First-principles data

| Crystal | Space group | Theory | Result |
|---|---|---|---|
| LaCeN2 | R-3m, No. 166 | r2SCAN | density 7.35 g/cm³; energy above competing phases -4 meV/atom; cohesive energy 5.99 eV/atom; states at Fermi level 0.57 per eV per atom |
| Sr2LaFe2O7 | I4/mmm, No. 139 | r2SCAN+U | shear modulus 81 GPa; Young's modulus 207 GPa |